First-principles data

Compound & Space group & Theory & Room-temperature resistivity [μΩ·cm] \\
\hline
HfRuPtSi$_2$ & I$\bar{4}$m2 & DFT (PBEsol) & 22 \\